First-principles data

Task: estimate the r²SCAN-D4//ωB97X-D3(BJ) result for gaseous SiH4 (name: silane) (remark: this method's mean absolute error is over its lab check's limit).
Answer: vertical ionisation energy (VIE) 12.29 eV

Q: What does r²SCAN give for Na migration by the interstitial mechanism in rutile SnO2 (P42/mnm) (path: the lowest for long-range travel along one line, charge +1) (remark: not checked against measurements)?
A: The lowest eigenvalue of the saddle-point elastic dipole tensor relative to the orientation-averaged ground state (positive for lattice expansion) is 0.3 eV, the intermediate principal component of the activation elastic dipole, saddle point minus orientation-averaged ground state (positive if it expands the crystal) is 1.6 eV and the largest principal value of the saddle-point elastic dipole tensor relative to the orientationally averaged ground-state dipole tensor (positive for lattice expansion) is 1.6 eV.

Q: What does r²SCAN give for the As–P complex (As_Ge–P_Ge) in diamond-cubic germanium (at the measured lattice, charge 0, atom: Ge with 1 P at 2.33 Å and 3 Ge at 2.44 to 2.46 Å, 2.3 Å from the defect)?
A: The ground-state partial charge on germanium from Bader analysis is 0.18 e and the defect-induced change in the Bader charge on germanium is 0.18 e.

Q: What does rev-vdW-DF2 give for N(CH3)2 overlayer on NiAl(110) with both Al and Ni exposed (A = 0.94 nm²) (remark: not checked against measurements; the surface itself rearranges; at best metastable in rev-vdW-DF2; a forced packing, past saturation)?
A: The average formation energy per adsorbate at a coverage of 7.5 nm⁻², relative to gas-phase CH4, NH3 and H2 is 2.92 eV.

Q: What does RPBE give for the Ru adatom on Ru/Si-terminated Pnma Ru2Si(100) (ideal surface with the energetically preferred termination) (remark: not checked against measurements; may include the magnetism of the slab's underside; uses lower magnetic states in which it wasn't relaxed; this ideal face wouldn't be stable in equilibrium)?
A: The E_f,eff (300 °C, stoichiometric bulk reference) is 0.53 eV.

Task: estimate the r²SCAN+rVV10 result for TaCl5/Si(111):CH3, with each top-layer Si bonded to a single CH3 (adsorbed as the whole molecule, 0.87 per square nanometre) (remark: the gap nearly closes, so it's sensitive to the cell and method).
Answer: adsorbate charge state from Bader charge analysis (net charge, electron gain negative) -0.06 e and vacuum level shift upon adsorption 0.04 eV

Q: What does r²SCAN give for a Te atom occupying an O lattice site (Te_O) in α-quartz silica (P3_221) (charge 0, atom: O with 2 Si at 1.61 to 1.62 Å, 4.9 Å from the defect)?
A: The ground-state partial charge on oxygen from Bader analysis is -1.61 e and the defect-induced change in the Bader charge on oxygen is 0.01 e.

Task: estimate the r²SCAN+rVV10 result for a C atom (bonded to 2 H, N and C; one of 2 alike) of intact adsorbed SiMe3(NEt2) on Ru(0001) (clean surface) (surface coverage 0.99 nm⁻²).
Answer: minimum bond distance r_min(C–H) 1.10 Å, length of the longest carbon–hydrogen bond 1.11 Å, d_C-N 1.49 Å, bond distance R(C–C) 1.51 Å and vertical position with respect to the top non-H surface atom prior to adsorption 3.0 Å

Task: estimate the PBE0-D3(BJ)/SMD//B3LYP-D4 result for the aqueous cleavage of the Ge-O bond of GeCl2(OH)-OGeH3 (a cluster model of GeO2) by F⁻ (3 further explicit waters, etchant at 1 mol/L, associative path) (remark: this method missed its lab check; the change with temperature is unreliable).
Answer: log₁₀(k_TST/s⁻¹) per bond (80 °C, [etchant] = 1 M) 5.5

Task: estimate the harmonic transition-state theory on optB88-vdW//rev-vdW-DF2 result for the reaction Al(CH2CHCH2)Cl2* → Al(CH2CHCH2)Cl* + Cl* on Al/Ir-terminated IrAl(110) (remark: the same calculation in rev-vdW-DF2 missed its lab check on barriers).
Answer: log10 k_fwd (s⁻¹) at 200 °C 10.4, log10 k_fwd (s⁻¹) at 300 °C 10.8, log10 k_fwd (s⁻¹) at 400 °C 11.1, log10(k_rev/s⁻¹) at 300 °C, per site at unit coverages 11.3 and log10 of the fraction of gas-phase collisions with the surface that lead to reaction at 300 °C 0.0

Q: What does one-shot HSE06 on r²SCAN+rVV10 orbitals and geometries give for a free-standing (110)-cut slab of CaF₂-type CeO2 (Fm-3m) containing 12 cation planes (pristine surface) (remark: not checked against measurements)?
A: The surface formation energy (mean of both faces) is 1.16 J/m2 and the energy relative to the bulk cubic (fluorite, Fm-3m) phase is 251.8 meV per cation.

Q: What does scalar-relativistic r²SCAN give for the P–Tc pair (neutral atoms, isolated) (phosphorus projectile, technetium target at rest, energies in the laboratory system, classical scattering by the repulsive branch of the lowest state identified) (remark: not checked against measurements)?
A: The Sn at 132 eV is 178 eV Å², the Sn at 395 eV is 331 eV Å², the Sn at 1316 eV is 553 eV Å² and the Sn at 3949 eV is 799 eV Å².